We ran DD-r²SCANH on MgCu2O4 (Pmna) and found that its computed VBM–CBM gap is 1.75 eV.